First-principles data

compound & system & functional & remark & quadrupole coupling C_Q of ⁷¹Ga [MHz] \\
\hline
amorphous InGaZnO4 of low density (5.53 g/cm³) & Ga atom (bonded to 4 O; to 5 O without the defect; 2.55 Å from the defect) at an O vacancy holding one H (charge +1; as H on metal; the missing O was bonded to 1 In, 2 Ga and 1 Zn; nearest metals Ga at 1.7 Å, In at 2.5 Å, Ga at 2.6 Å, Zn at 2.7 Å and Ga at 3.4 Å) & LAK on r2SCAN geometries & such values missed their lab check; a learned potential made the glass & -9.2 \\